With DD-PBE0 on HSE06 geometries, we obtain for the C_i-In_Si complex in Si (elemental silicon) (charge 0, spin 1/2, about Cs symmetry, nucleus: In with 5 Si at 2.54 to 3.02 Å, part of the defect, 3.92 Å from the atom with the most spin) (remark: sensitive to the k-mesh) a net spin on the atom (in its Voronoi cell) of 0.000 electrons.
Calculations on interstitial B in monoclinic HfO2 [P21/c] (charge 0, spin 1/2, about C1 symmetry, nucleus: Hf with 7 O at 2.06 to 2.36 Å and 1 B at 2.39 Å, 2.39 Å from the atom with the most spin) with DD-PBE0 on HSE06 geometries (remark: this charge is never the stable one) yield a net spin on the atom (in its Voronoi cell) of -0.014 electrons.
Calculations on Au on Si's site in beta-Si3N4 [P63/m] (charge -2, spin 1/2, about C1 symmetry, nucleus: Si with 4 N at 1.66 to 1.75 Å, 3.17 Å from the atom with the most spin) with HSE06 yield a net spin on the atom (in its Voronoi cell) of 0.004 electrons, a net s spin on the atom (in its PAW sphere) of -0.001 electrons and a net d spin on the atom (in its PAW sphere) of 0.004 electrons.
With r2SCAN on HSE06 geometries, we obtain for the point defect N_i in 3C-carborundum [F-43m, No. 216] (3C polytype, charge +2, spin 1/2, about C2v symmetry, nucleus: Si with 4 C at 1.86 to 1.89 Å, 5.3 Å from the atom with the most spin, mean of 4 alike) a net spin on the atom (in its Voronoi cell) of 0.006 electrons.